Simulation summary

With HSE, we obtain for Cl at the As position (Cl<sub>As</sub>) in cubic BAs in F-43m (charge state +2) (remark: from a small supercell, whose images affect the defect strongly; rough, as an atom is too loosely held to be harmonic) an on-site force constant of Cl along the softest direction of 4.3 eV/Å², a Cl self-force constant in the principal direction of intermediate stiffness of 4.6 eV/Å² and an on-site force constant of Cl along the stiffest direction of 5.0 eV/Å².
With r2SCAN+rVV10, we obtain for one Zr atom on suspended single-layer 1H-WS<sub>2</sub> with a pair of neighbouring V_S in the upper face (remark: not checked against measurements; from below, a trap on the path costs more to leave) an out-of-plane diffusion barrier across the sheet from the top side, from the landing site of 4.92 eV and an E<sub>a</sub> for penetration of the sheet from below, from the landing site of 1.68 eV.